DFT results

DFT (r2SCAN) predicts that a neutral Ir self-interstitial (Ir_i) in ordered LaIr2Ge0.5Si1.5 (P-4m2, no. 115) (30-atom supercell, referenced to the pure elements) has a formation energy of 2.34 eV.